DFT results

| formula | symmetry | system | functional | computed smallest direct gap [eV] |
|---|---|---|---|---|
| monoclinic BGa4NP4 | Cm, No. 8 | (010) surface, 7.2 Å film | WC | 1.101 |
| monoclinic AuCsSeTe2 | C2/c, No. 15 | (110) surface, 11.6 Å film | DFT-PBEsol | 0.500 |
| AgBO2 | C2/c | (001) surface, 7.6 Å film | GW (G₀W₀@r2SCAN) | 5.013 |
| orthorhombic Pd3Se4Tl2 | Fmmm, No. 69 | - | DFT-r2SCAN | 0.589 |